Simulation summary

Compound & Case & Functional & Remark & Result \\
\hline
thermal atomic layer deposition of NiSi on the Ni/Si-terminated NiSi(111) surface using Ni(iPr-DAD)2 followed by SiH$_4$ & doses: 10 Pa for 2 s then 100 Pa for 10 s, with 5 s purges, iPr-dad: 1,4-diisopropyl-1,4-diazabutadiene & a mean-field microkinetic model on rev-vdW-DF2 (worse than guessing on published processes) & this model missed its lab check; growth from the precursor alone may be false; the model has no sink for the precursor's carbon, so any that stays limits growth; no growth of NiSi, with solid C favoured; that may be false, as this functional puts deposition too far uphill & net per-cycle Ni growth at 200 °C 0.00 atoms/nm²; net per-cycle Si growth at 200 °C 0.00 atoms/nm² \\
thermal ALD of NiSi2 on Si-terminated NiSi2(111) from Ni(CH2CHCH2)Cp, then SiH4, then H2 & doses: 10 Pa for 2 s then 100 Pa for 10 s then 100 Pa for 10 s, with 5 s purges & a mean-field microkinetic model on rev-vdW-DF2 (worse than guessing on published processes) & this model missed its lab check; growth from the precursor alone may be false; the model has no sink for the precursor's carbon, so any that stays limits growth; no growth of NiSi2, with solid C favoured; that may be false, as this functional puts deposition too far uphill; not yet steady & net per-cycle Ni growth at 100 °C 0.012 atoms/nm²; net per-cycle Si growth at 100 °C 0.00 atoms/nm² \\